[rev-vdW-DF2] tetragonal Sr2Te5Cl2 [P-4m2, No. 115]: density = 5.04 g/cm³, energy above competing phases = 193 meV/atom, states at Fermi level = 0.33 per eV per atom
[r²SCAN+rVV10] In3Sn(PF6)3Cl2 [P1]: density = 3.60 g/cm³, energy above competing phases = 72 meV/atom, cohesive energy = 3.97 eV/atom